Computed values

optB86b-vdW on r²SCAN geometries predicts that a Rh atom occupying a Nb lattice site in NbSi2 (P6_222) (rich limits set by the pure elements or spontaneous vacancies, ignoring other compounds) (remark: not checked against measurements) has a solution energy of Rh under Nb-rich conditions, relative to bulk Rh of 0.97 eV and a solution energy of Rh under Si-rich conditions, relative to bulk Rh of -0.62 eV.
RPBE on r²SCAN geometries gives Ag on Ru's site in Ru2Al3 (I4/mmm) (remark: not checked against measurements) a solution energy of Ag relative to bulk Ag and bulk Ru of 1.49 eV.
PBEsol on r²SCAN geometries gives vanadium in an interstitial position in TiTaN2 (I4_1/amd) (an ordered alloy) (remark: not checked against measurements) an E_sol(V) vs. bulk V of 6.72 eV.
PBEsol on rescaled r²SCAN geometries predicts that O trapped at a vacancy of Si in NiSi (Pnma) (O next to 1 Si and 3 Ni, including the vacancy's formation, O taken from H2O with release of H2, removed Si referred to the pure element) (remark: not checked against measurements) has an E_sol (no ZPE) of 3.71 eV and an energy of solution corrected for zero-point vibrations using r2SCAN frequencies of 3.49 eV.
r2SCAN gives an extra Pd atom in amorphous W50Si20N30 (relaxed from the largest voids, mean over sites) (remark: not checked against measurements; a learned potential made the glass) an incorporation energy with respect to bulk Pd of 0.12 eV.
optB86b-vdW on r²SCAN geometries predicts that Be on Si's site in CoSi2 (Fm-3m) (remark: not checked against measurements) has a solution energy of Be relative to bulk Be and bulk Si of 0.94 eV.
PBEsol on r²SCAN geometries predicts that a Ni atom occupying a C lattice site in NbC (Fm-3m) (remark: not checked against measurements; the ideal crystal is unstable in this method) has a heat of solution of nickel (references: bulk Ni, diamond-phase carbon) of 1.77 eV.
PBEsol on r²SCAN geometries predicts that a Be atom occupying a Ti lattice site in TiSi2 (Fddd) (remark: not checked against measurements) has a solution energy of Be relative to bulk Be and bulk Ti of 3.82 eV.
r2SCAN gives C trapped at a vacancy in Os (P63/mmc) (C next to 5 Os, including the vacancy's formation, C taken from diamond) (remark: not checked against measurements) an E_sol (no ZPE) of 4.67 eV.
optB86b-vdW on r²SCAN geometries gives Al in an interstitial position in RuSi (Pm-3m) (remark: not checked against measurements; it pushes an atom of Si off its site) an E_sol(Al) vs. bulk Al of 5.37 eV.
PBEsol on r²SCAN geometries gives amorphous Ti37Al27C36 with one added W atom (relaxed from the largest voids, mean over sites) (remark: not checked against measurements; a learned potential made the glass; an estimate, as the glass settled further at some sites) an incorporation energy with respect to bulk W of 0.92 eV.
r2SCAN predicts that N trapped at a vacancy of Si in Mo3Si (Pm-3n) (N next to 4 Mo, one Mo atom moved from its own site to a site of Si, including the vacancy's formation, N taken from NH3 with release of H2, removed Si referred to the pure element) (remark: not checked against measurements) has an E_sol (no ZPE) of 4.94 eV and a heat of solution with zero-point correction of 4.52 eV.
PBEsol on r²SCAN geometries gives an extra Ag atom in organosilicate glass (SiCOH) with one methyl group to each Si (charge 0, mean over cells' lowest sites) (remark: not checked against measurements; the glass is a bond-switching model) an incorporation energy with respect to bulk Ag of 2.85 eV and a dissolution energy with respect to a free Ag atom of -0.24 eV.
r2SCAN predicts that Na in an interstitial position in VN (P-6m2) (remark: not checked against measurements; a structure wasn't relaxed in its final electronic state) has an E_sol(Na) vs. bulk Na of 11.39 eV.
optB86b-vdW on r²SCAN geometries predicts that a La atom occupying an Al lattice site in Ni2Al3 (P-3m1) (the lowest of the inequivalent sites) (remark: not checked against measurements) has a solution energy of La relative to bulk La and bulk Al of 2.44 eV.
r2SCAN predicts that a Pt atom occupying a Ta lattice site in Ta5N6 (P6_3/mcm) (the lowest of the inequivalent sites) (remark: not checked against measurements; the ideal crystal is unstable in this method) has a solution energy of Pt relative to bulk Pt and bulk Ta of 4.39 eV.
RPBE predicts that S in an interstitial position in Ni (Fm-3m) (ferromagnetic, most stable site, S next to 6 Ni, S taken from H2S with release of H2) (remark: not checked against measurements) has an E_sol (no ZPE) of 2.18 eV and a heat of solution with zero-point correction of 2.12 eV.
RPBE on r²SCAN geometries predicts that Li on Al's site in Al (Fm-3m) (remark: not checked against measurements) has an E_sol(Li) vs. bulk Li of -0.37 eV.
RPBE on r²SCAN geometries gives Nb in an interstitial position in HfC (Fm-3m) (remark: not checked against measurements) an E_sol(Nb) vs. bulk Nb of 9.42 eV.
PBEsol on r²SCAN geometries predicts that Ag in an interstitial position in Nb4N3 (I4/mmm) (remark: not checked against measurements) has an E_sol(Ag) vs. bulk Ag of 5.63 eV.
r2SCAN gives a Cd atom occupying a N lattice site in Nb2N (P-31m) (the lowest of the inequivalent sites, rich limits set by the pure elements or spontaneous vacancies, ignoring other compounds) (remark: not checked against measurements) a solution energy of Cd under Nb-rich conditions, relative to bulk Cd of 6.27 eV and a solution energy of Cd under N-rich conditions, relative to bulk Cd of 9.42 eV.
PBEsol on r²SCAN geometries predicts that Ga on Nb's site in NbAl3 (I4/mmm) (remark: not checked against measurements) has a solution energy of Ga relative to bulk Ga and bulk Nb of 3.25 eV.
PBEsol on r²SCAN geometries predicts that a Ru atom occupying a N lattice site in TaN (P-62m) (remark: not checked against measurements; may not be converged with the cell's size) has a defect formation energy of dissolved Ru, chemical potentials set by bulk Ru and N2 of 8.00 eV.
RPBE on r²SCAN geometries gives Zn in an interstitial position in Ti2CN (I4_1/amd) (an ordered alloy) (remark: not checked against measurements) an E_sol(Zn) vs. bulk Zn of 7.81 eV.
PBEsol on r²SCAN geometries predicts that Ga on W's site in WC (P-6m2) (rich limits set by the pure elements or spontaneous vacancies, ignoring other compounds) (remark: not checked against measurements) has a solution energy of Ga under W-rich conditions, relative to bulk Ga of 4.79 eV and a solution energy of Ga under C-rich conditions, relative to bulk Ga of 4.29 eV.
RPBE on r²SCAN geometries predicts that vanadium in an interstitial position in HfB2 (P6/mmm) (remark: not checked against measurements; may not be converged with the cell's size; it pushes an atom of B off its site) has an E_sol(V) vs. bulk V of 10.47 eV.
r2SCAN predicts that Ga on Ti's site in TiC (Fm-3m) (remark: not checked against measurements) has a solution energy of Ga relative to bulk Ga and bulk Ti of 5.67 eV.
r2SCAN predicts that B trapped at a vacancy of Mo in MoP (P-6m2) (B next to 3 P and 3 Mo, including the vacancy's formation, B taken from B2H6 with release of H2, removed Mo referred to the pure element) (remark: not checked against measurements) has an E_sol (no ZPE) of 4.07 eV and a heat of solution with zero-point correction of 3.72 eV.
PBEsol on r²SCAN geometries predicts that a substitutional La dopant in W (Im-3m) (remark: not checked against measurements; may not be converged with the cell's size) has an E_sol(La) vs. bulk La of 3.72 eV.
RPBE on r²SCAN geometries gives a Mg atom occupying a Si lattice site in TiSi (Pnma) (rich limits set by the pure elements or spontaneous vacancies, ignoring other compounds) (remark: not checked against measurements) a solution energy of Mg under Ti-rich conditions, relative to bulk Mg of 1.06 eV and a solution energy of Mg under Si-rich conditions, relative to bulk Mg of 2.54 eV.
RPBE on rescaled r²SCAN geometries predicts that He in an interstitial position in ScAl (Pm-3m) (most stable site, He next to 2 Sc, He taken from He gas) (remark: not checked against measurements) has an E_sol (no ZPE) of 2.99 eV and an energy of solution corrected for zero-point vibrations using r2SCAN frequencies of 3.09 eV.
optB86b-vdW on r²SCAN geometries gives an Au atom occupying a Nb lattice site in NbB2 (P6/mmm) (remark: not checked against measurements) a solution energy of Au relative to bulk Au and bulk Nb of 5.32 eV.